Task: estimate the SevenNet-0 (machine-learned potential) result for tetragonal WMo2Cr in P4/mmm, No. 123.
Answer: elastic modulus C44 4.30 GPa, Poisson's ratio (Voigt–Reuss–Hill average) 0.472, polycrystalline longitudinal sound velocity 4.734 km/s, transverse elastic wave velocity in the polycrystal 1.096 km/s and Debye temperature (elastic) 151.2 K